LDA gives L12 Au3Pt (remark: doubtful: it includes the strain energy of another functional's geometry) an alloy formation energy referenced to the Fm-3m phases of platinum and gold of 53.22 meV per atom. LDA gives intermetallic PtAu (P4/mmm) (remark: doubtful: it includes the strain energy of another functional's geometry) an alloy formation energy referenced to the Fm-3m phases of platinum and gold of 95.46 meV per atom.